crystal & space group & theory & lowest zone-center optical phonon frequency (negative if imaginary) [1/cm] \\
\hline
SnIn2Cu9 & #164 & PET-OMat-S (machine-learned potential) & 63.49 \\
Ru3NbO8 & #65 & GFN1-xTB (tight binding) & -118.4 \\
TiSiO4 & P321 & MACE-MPA-0 (machine-learned potential) & -48.24 \\
Sr2FeVO6 & P4/mmm & PET-OMat-S (machine-learned potential) & -271.7 \\